Computed values

- ordered YAgTe0.5S0.5Se [Cm]: r2SCAN meta-GGA (remark: doubtful) total (electronic + ionic) dielectric constant 17.8